DFT results

ordered Si0.5Ge0.5C (P-4m2, tetragonal) was studied in r²SCAN, where its cell volume per atom equals 11.1 A^3/atom.

Within Stillinger-Weber (force field), Cd2S2TeZn (P1, triclinic) is found to have a cell volume per atom of 25.8 A^3/atom.